{"compound": "ZrOsAs", "space_group": "P31m", "system": "Al substituting for As (next to 6 Os and 3 Zr), 1 in 9", "method": "GGA-PBEsol", "remark": "doubtful: the cells may differ in a second way, such as a distortion that only some of them made, so their differences needn't come from the stated change", "density of electronic states g(E) within roughly 0.4 eV on either side of the Fermi level [states/eV per atom]": 0.469}
{"compound": "intermetallic Mg4Au2Sn", "space_group": "R-3m, no. 166", "method": "GGA-PBEsol", "bulk modulus B_0 [GPa]": 61}
{"compound": "intermetallic BaCd2", "space_group": "Imma, no. 74", "system": "La_Ba center, 1 out of 8", "method": "r²SCAN+SOC", "remark": "doubtful: it includes the strain energy of another functional's geometry", "substitution energy E_sub [eV]": 0.09}
{"compound": "SnPt3S2Se6", "system": "neutral V_Se center (site 6 of 6) in a sheet, pure-element reservoirs, 36-atom supercell", "method": "DFT-LDA", "remark": "doubtful: it includes the strain energy of another functional's geometry", "energy of formation [eV]": 2.20}